DFT results

Compound, System, Functional, Remark, Standard potential E° vs. SHE [V]
2-electron reduction of aqueous [SnF3(OH)2(H2O)]⁻ to [SnF3]⁻ with uptake of 2 H⁺ and loss of 3 H2O, -, DLPNO-CCSD(T)/CBS//B3LYP-D4 plus ωB97M-V/SMD solvation with no outer waters, the same calculation in ωB97M-V/SMD missed its lab check; the method's mean absolute error on like measurements is 0.29 V, 0.29
aqueous half-reaction [Cu(SO4)(H2O)5] + e⁻ ⇌ [Cu(SO4)(H2O)2]⁻ + 3 H2O, "ligand, in any protonation state: sulfate", PBE0-D3(BJ)/SMD//B3LYP-D4 with 12 explicit outer waters, the method's mean absolute error on like measurements is 0.19 V, 0.23
aqueous half-reaction [Cu(C6H5N3)(H2O)5]²⁺ + e⁻ ⇌ [Cu(C6H5N3)(H2O)2]⁺ + 3 H2O, "ligand, in any protonation state: benzotriazole", r2SCAN-D4/SMD//B3LYP-D4 with no outer waters and a literature proton hydration energy, the same calculation in ωB97M-V/SMD missed its lab check; the method's mean absolute error on like measurements is 0.26 V; a structure keeps a stray imaginary mode, 0.55
aqueous half-reaction [RuOF4(H2O)] + 2 H⁺ + 2 e⁻ ⇌ [RuF4(H2O)2], -, ωB97M-V/SMD//B3LYP-D4 with no outer waters, this method missed its lab check; the method's mean absolute error on like measurements is 0.49 V, 2.03